Simulation summary

When the (0 1 0) surface of Nd$_3$BiTe$_2$ [Cmmm] is calculated with r2SCAN (remark: on the Nd2BiTe side of (010), O next to Nd, H to Bi and Nd), the H$_2$O dissociation barrier relative to the adsorbed molecule at the r2SCAN level is 1.12 eV, the energy barrier for dissociating gaseous H$_2$O on the surface (r²SCAN) is 0.37 eV and the E$_{TS}$(H$_2$O dissociation, r²SCAN) is 0.372 eV. We ran r2SCAN on the (0 0 1) surface of Hf$_2$Ni$_2$Pd [P4/mbm] (remark: on the Hf side of (001), nearest to Hf) and found that its H$_2$O dissociation barrier relative to the adsorbed molecule at the r2SCAN level is 0.22 eV. We ran r2SCAN on the (0 0 1) surface of KCu$_9$Si$_4$ [I4/mcm] (remark: on (001), O next to Cu and K, H to Cu and Si) and found that its H$_2$O dissociation barrier relative to the adsorbed molecule at the r2SCAN level is 0.87 eV, its energy barrier for dissociating gaseous H$_2$O on the surface (r²SCAN) is 0.36 eV, its r²SCAN co-adsorption energy of adjacent H$_2$O fragments is -0.09 eV and its E$_{TS}$(H$_2$O dissociation, r²SCAN) is 0.363 eV. We ran r2SCAN on the (10-110) surface of Y5AsTe4 [R-3m] (remark: on (1 0 −1 10), O next to Y, H to As and Y) and found that its H$_2$O dissociation barrier relative to the adsorbed molecule at the r2SCAN level is 0.74 eV and its E$_{TS}$(H$_2$O dissociation, r²SCAN) is -0.125 eV.